{"formula": "Hf2 O9 P2", "sg": "No. 64", "xc": "HSE06, of the electrons alone, at long wavelengths", "n_max − n_min": 0.110, "index of refraction (n)": 1.737}
{"formula": "Li2Sb (lithium antimonide)", "sg": "No. 190", "xc": "r2SCAN, for the best-conducting or the mean polarisation", "remark": "above a zero of ε1 at 1.07 eV that is too damped to count", "lowest plasmon energy for the most conductive or the average polarisation [eV]": 13.28}